DFT results

formula	space group	method	result
Bi2InSe4I	C2/m, No. 12	HSEsol	computed band gap 1.71 eV
Sn4GeTe4Se	R3m, No. 160	r2SCAN+rVV10	E_form -0.25 eV/atom